First-principles data

BaTiO3 (space group Amm2), In substituting for Ti, 1 in 8 by r2SCAN (remark: doubtful: the moment doesn't fit the electron count, so bands are partly filled on this k-mesh) → theoretical widest gap near the Fermi level 2.904 eV, theoretical gap between filled and empty levels 0.000 eV [measured: BaTiO3 (P4mm): band gap 3.3 eV (n-type)]
PtZn3 (space group Pmmn) by N12 → density of states within about 0.4 eV of the Fermi level 0.276 states/eV per atom
Ti5Sn2 (space group C2/m), Sc substituting for Ti (site 1 of 3), 1 in 20 by r²SCAN+D3(BJ) → substitution energy 0.0 eV
Sb3AsSe6 (space group P21/m), sheet, 1 layer by rev-vdW-DF2 (remark: doubtful: it includes the strain energy of another functional's geometry) → formation energy -0.1 eV/atom